DFT results

formation of 2 NH$_2$* from N$_2$H$_4$* on Mo(110) with acac preadsorbed at an areal density of 2.3 nm⁻², 1.75 nm² cell, acac: acetylacetonate | harmonic transition-state theory on r2SCAN+rVV10//rev-vdW-DF2 (remark: the same calculation in rev-vdW-DF2 missed its lab check on clean surfaces' barriers; the layer has a lower arrangement that the search missed; any barrier to entering the layer is left out) | log10 of the reactive sticking probability at 300 °C, assuming no blocking by the layer 0.0
reaction Ru(CH3)Cp(CO)2* → Ru(CH2)Cp(CO)2* + H* on Ru(0001) precovered with 6.3 CH3 per nm², A = 1.59 nm² | harmonic transition-state theory on optB88-vdW//rev-vdW-DF2 (remark: the same calculation in rev-vdW-DF2 missed its lab check on clean surfaces' barriers; the barrier may be too high, as the path starts above the reactants' lowest state; the layer rearranges into a higher form than its reference, and a lower one may exist; the search may have missed a lower arrangement of the layer; any barrier to entering the layer is left out; may be too fast, as any rise to the separated fragments isn't counted) | log10 of the reactive sticking probability at 300 °C, assuming no blocking by the layer -0.4
Ir(CH$_2$CHCH$_2$)(CO)$_3$(a) → Ir(CO)$_3$(a) + CH$_2$CHCH$_2$(a) on oxygen-precovered iridium (211) at 7.7 O nm⁻², A = 1.82 nm² | harmonic transition-state theory on RPBE//rev-vdW-DF2 (remark: the barrier may be too high, as the path starts above the reactants' lowest state; a lower path may have been missed; may be too fast, as any rise to the separated fragments isn't counted) | log10 of the reactive sticking probability at 300 °C, assuming no blocking by the layer -25.0
reaction Rh(EtCp)(cod)* → Rh(EtCp)* + cod* on Rh(211) precovered with 11.2 H per nm², 1.78 nm² cell, cod: 1,5-cyclooctadiene | harmonic transition-state theory on r2SCAN+rVV10//rev-vdW-DF2 (remark: the same calculation in rev-vdW-DF2 missed its lab check on clean surfaces' barriers; the barrier may be too high, as the path starts above the reactants' lowest state; a lower path, on which other bonds change too, may exist; DFT didn't follow the whole path; the slab's lower magnetic state isn't used; may be too fast, as any rise to the separated fragments isn't counted) | log10 of the reactive sticking probability at 300 °C, assuming no blocking by the layer 0.0